{"compound": "rhombohedral Hg2Zn3S3Se2", "space_group": "R3m, no. 160", "system": "bromine on the selenium site (Br_Se) (site 1 of 2), 1/8 substitution", "method": "DFT (r2SCAN)", "unit-cell parameter a [Å]": 3.987, "lattice parameter c [Å]": 51.11, "mean distance between the dopant and its 4 nearest neighbours [Å]": 2.836, "volume change per atom [%]": 1.167}
{"compound": "Ti2AlN MAX phase", "system": "magnesium on the aluminum site (Mg_Al), 1/8 substitution", "method": "DFT (r2SCAN)", "unit-cell parameter a [Å]": 2.987, "lattice parameter c [Å]": 13.69, "mean distance between the dopant and its 12 nearest neighbours [Å]": 2.936, "volume change per atom [%]": 1.228}
{"compound": "orthorhombic TaNb3VN5", "space_group": "Amm2, no. 38", "method": "DFT (r2SCAN)", "unit-cell parameter a [Å]": 2.838, "unit-cell edge length b [Å]": 2.918, "lattice parameter c [Å]": 25.14}
{"compound": "monoclinic La3Pt4Ge2", "space_group": "C2/m, no. 12", "method": "DFT (PBEsol)", "unit-cell parameter a [Å]": 11.13, "unit-cell edge length b [Å]": 4.322, "lattice parameter c [Å]": 8.623, "theoretical density [g/cm³]": 11.22, "average nearest-neighbor distance [Å]": 2.680, "cell angle beta (conventional cell) [degrees]": 106.8}
{"compound": "FeCo3Al2", "space_group": "P4/mmm", "method": "DFT (r2SCAN)", "unit-cell parameter a [Å]": 2.837, "lattice parameter c [Å]": 8.508}
{"compound": "trigonal CoCu3Al6", "space_group": "P3m1, no. 156", "system": "zinc on the aluminum site (Zn_Al) (site 6 of 6), 1/18 substitution", "method": "DFT (r2SCAN)", "unit-cell parameter a [Å]": 4.076, "lattice parameter c [Å]": 9.841, "mean distance between the dopant and its 6 nearest neighbours [Å]": 2.471, "volume change per atom [%]": -0.156}
{"compound": "LaAg8Te6", "space_group": "R-3", "method": "DFT (PBEsol)", "unit-cell parameter a [Å]": 7.606, "lattice parameter c [Å]": 22.57, "theoretical density [g/cm³]": 7.787, "average nearest-neighbor distance [Å]": 2.806, "min. internuclear distance [Å]": 2.763}
{"compound": "orthorhombic Sn7Si9", "space_group": "Pmm2, no. 25", "system": "bismuth on the tin site (Bi_Sn) (site 6 of 7), 1/14 substitution", "method": "DFT (r2SCAN)", "unit-cell parameter a [Å]": 4.186, "unit-cell edge length b [Å]": 4.206, "lattice parameter c [Å]": 23.95, "mean distance between the dopant and its 4 nearest neighbours [Å]": 2.807, "volume change per atom [%]": 0.898}
{"compound": "tetragonal Hf4NiAl", "space_group": "I422, no. 97", "system": "germanium on the aluminum site (Ge_Al), 1/4 substitution", "method": "DFT (r2SCAN)", "unit-cell parameter a [Å]": 6.654, "lattice parameter c [Å]": 5.079, "mean distance between the dopant and its 2 nearest neighbours [Å]": 2.573, "volume change per atom [%]": -0.364}
{"compound": "CaGeO3 perovskite", "space_group": "Pnma, no. 62", "system": "copper on the calcium site (Cu_Ca), 1/8 substitution", "method": "DFT (r2SCAN)", "unit-cell parameter a [Å]": 5.283, "unit-cell edge length b [Å]": 7.419, "lattice parameter c [Å]": 5.238, "mean distance between the dopant and its 8 nearest neighbours [Å]": 2.482, "volume change per atom [%]": -0.879}
{"compound": "orthorhombic CaMg2Rh", "space_group": "Pnma, no. 62", "method": "DFT (r2SCAN)", "unit-cell parameter a [Å]": 7.863, "unit-cell edge length b [Å]": 7.800, "lattice parameter c [Å]": 5.689, "theoretical density [g/cm³]": 3.647, "average nearest-neighbor distance [Å]": 2.773, "min. internuclear distance [Å]": 2.718}
{"compound": "hexagonal Ge3Si3N8", "space_group": "P-6, no. 174", "method": "DFT (r2SCAN)", "unit-cell parameter a [Å]": 7.823, "lattice parameter c [Å]": 2.991}
{"compound": "tetragonal HfRh2Ga", "space_group": "P4/mmm, no. 123", "system": "palladium on the rhodium site (Pd_Rh), 1/16 substitution", "method": "DFT (r2SCAN)", "unit-cell parameter a [Å]": 4.184, "lattice parameter c [Å]": 3.519, "mean distance between the dopant and its 12 nearest neighbours [Å]": 2.822, "volume change per atom [%]": 0.460}
{"compound": "tetragonal Sr2MgAl7", "space_group": "P-4m2, no. 115", "system": "silicon on the aluminum site (Si_Al) (site 3 of 5), 1/28 substitution", "method": "DFT (r2SCAN)", "unit-cell parameter a [Å]": 4.464, "lattice parameter c [Å]": 11.41, "mean distance between the dopant and its 4 nearest neighbours [Å]": 2.633, "volume change per atom [%]": -0.329}
{"compound": "monoclinic HfGe3O8", "space_group": "P2/m, no. 10", "system": "silicon on the germanium site (Si_Ge) (site 2 of 2), 1/12 substitution", "method": "hybrid DFT (HSE06)", "unit-cell parameter a [Å]": 4.489, "unit-cell edge length b [Å]": 2.948, "lattice parameter c [Å]": 9.043, "mean distance between the dopant and its 6 nearest neighbours [Å]": 1.822, "volume change per atom [%]": -1.029}
{"compound": "Ba2LaNbO6", "space_group": "C2/m", "system": "Bi substituting for Nb, 1 in 4", "method": "hybrid DFT (HSE06)", "unit-cell parameter a [Å]": 10.54, "unit-cell edge length b [Å]": 6.107, "lattice parameter c [Å]": 6.168, "mean distance between the dopant and its 6 nearest neighbours [Å]": 2.086, "volume change per atom [%]": 1.278}
{"compound": "triclinic Ta4Pt", "space_group": "P-1, no. 2", "method": "DFT (r2SCAN)", "unit-cell parameter a [Å]": 3.424, "unit-cell edge length b [Å]": 5.317, "lattice parameter c [Å]": 5.319, "theoretical density [g/cm³]": 17.57, "average nearest-neighbor distance [Å]": 2.822, "average bond length from Pt to its 14 closest atoms [Å]": 3.019}
{"compound": "hexagonal Mg3RuPd2Ge3", "space_group": "P-62m, no. 189", "method": "DFT (r2SCAN)", "unit-cell parameter a [Å]": 7.213, "lattice parameter c [Å]": 3.210, "theoretical density [g/cm³]": 6.942, "average nearest-neighbor distance [Å]": 2.639, "average bond length from Ge to its 4 closest atoms [Å]": 2.596}
{"compound": "tetragonal Ru2CuAl", "space_group": "P4/mmm, no. 123", "method": "DFT (r2SCAN)", "unit-cell parameter a [Å]": 4.161, "lattice parameter c [Å]": 2.981, "theoretical density [g/cm³]": 9.415, "average nearest-neighbor distance [Å]": 2.559, "average bond length from Ru to its 12 closest atoms [Å]": 2.687}
{"compound": "orthorhombic Ni3V2O8", "space_group": "Cmce, no. 64", "system": "zinc on the vanadium site (Zn_V), 1/4 substitution", "method": "DFT (r2SCAN)", "unit-cell parameter a [Å]": 5.766, "unit-cell edge length b [Å]": 11.33, "lattice parameter c [Å]": 8.224, "mean distance between the dopant and its 4 nearest neighbours [Å]": 1.956, "volume change per atom [%]": -1.938}
{"compound": "orthorhombic SrHgSn", "space_group": "Cmc21, no. 36", "method": "DFT (PBEsol)", "unit-cell parameter a [Å]": 4.918, "unit-cell edge length b [Å]": 8.517, "lattice parameter c [Å]": 8.004}
{"compound": "Co3Si", "space_group": "P63/mmc", "system": "As substituting for Si, 1 in 6", "method": "DFT (r2SCAN)", "unit-cell parameter a [Å]": 4.910, "lattice parameter c [Å]": 3.920, "mean distance between the dopant and its 12 nearest neighbours [Å]": 2.458, "volume change per atom [%]": 1.027}
{"compound": "cubic Ca4Cu", "space_group": "Pm-3m, no. 221", "method": "DFT (r2SCAN)", "unit-cell parameter a [Å]": 5.702}
{"compound": "ZrS", "space_group": "P4/nmm", "system": "Ir substituting for Zr, 1 in 16", "method": "DFT (r2SCAN)", "remark": "doubtful: the cells may differ in a second way, such as a distortion that only some of them made, so their differences needn't come from the stated change", "unit-cell parameter a [Å]": 3.622, "lattice parameter c [Å]": 5.605, "mean distance between the dopant and its 6 nearest neighbours [Å]": 2.668, "volume change per atom [%]": 2.131}
{"compound": "Au6CuSn12", "space_group": "R-3", "method": "DFT (r2SCAN)", "unit-cell parameter a [Å]": 12.13, "lattice parameter c [Å]": 11.44, "theoretical density [g/cm³]": 9.130, "average nearest-neighbor distance [Å]": 2.714, "min. internuclear distance [Å]": 2.646}
{"compound": "rhombohedral MnCo2Al4", "space_group": "R-3m, no. 166", "system": "hafnium on the manganese site (Hf_Mn), 1/6 substitution", "method": "DFT (r2SCAN)", "unit-cell parameter a [Å]": 4.098, "lattice parameter c [Å]": 19.48, "mean distance between the dopant and its 14 nearest neighbours [Å]": 2.734, "volume change per atom [%]": 1.970}
{"compound": "orthorhombic AgInSe2", "method": "hybrid DFT (HSE06)", "unit-cell parameter a [Å]": 7.392, "unit-cell edge length b [Å]": 8.688, "lattice parameter c [Å]": 7.057, "theoretical density [g/cm³]": 5.578, "average nearest-neighbor distance [Å]": 2.614, "min. internuclear distance [Å]": 2.593, "experimental value": "AgInSe2 (chalcopyrite, I-42d): density = 5.81 g/cm³ (X-ray)"}
{"compound": "tetragonal Sr2CoPtN", "space_group": "P4/mmm, no. 123", "method": "DFT (r2SCAN)", "unit-cell parameter a [Å]": 5.356, "lattice parameter c [Å]": 3.484}
{"compound": "trigonal Cu2GeSe3", "space_group": "P31m, no. 157", "system": "silicon on the germanium site (Si_Ge), 1/6 substitution", "method": "DFT (r2SCAN)", "unit-cell parameter a [Å]": 6.832, "lattice parameter c [Å]": 6.465, "mean distance between the dopant and its 4 nearest neighbours [Å]": 2.322, "volume change per atom [%]": -0.113}
{"compound": "monoclinic SiWO5", "space_group": "C2/c, no. 15", "system": "iron on the silicon site (Fe_Si), 1/4 substitution", "method": "DFT (r2SCAN)", "unit-cell parameter a [Å]": 7.574, "unit-cell edge length b [Å]": 7.274, "lattice parameter c [Å]": 7.354, "mean distance between the dopant and its 4 nearest neighbours [Å]": 1.768, "volume change per atom [%]": 0.365}
{"compound": "tetragonal ThCo9Si2", "space_group": "I41/amd, no. 141", "system": "iron on the cobalt site (Fe_Co) (10-fold site), 1/18 substitution", "method": "DFT (PBEsol)", "unit-cell parameter a [Å]": 9.609, "lattice parameter c [Å]": 6.193, "mean distance between the dopant and its 10 nearest neighbours [Å]": 2.449, "volume change per atom [%]": 0.264}
{"compound": "monoclinic Rb2ZnAsH", "space_group": "P21/m, no. 11", "system": "gallium on the zinc site (Ga_Zn), 1/6 substitution", "method": "hybrid DFT (HSE06)", "unit-cell parameter a [Å]": 7.196, "unit-cell edge length b [Å]": 4.222, "lattice parameter c [Å]": 10.34, "avg. dopant–NN distance [Å]": 1.693, "volume change per atom [%]": 0.971}